Simulation summary

## InGaZnO₄ quenched into the amorphous state at 3 K ps⁻¹, O atom (bonded to 1 In and 3 Zn; to 1 In and 2 Zn without the defect; 2.57 Å from the defect) at interstitial H (charge -1; as H on metal; nearest metals In at 1.8 Å, Ga at 2.7 Å, Zn at 2.9 Å, Ga at 2.9 Å and In at 2.9 Å)
r2SCAN meta-GGA results
remark: such values missed their lab check; a learned potential made the glass; usually not the lowest form at this charge; includes a lasting rearrangement of the glass
¹⁷O quadrupolar coupling constant C_Q: -1.71 MHz
η (EFG): 0.78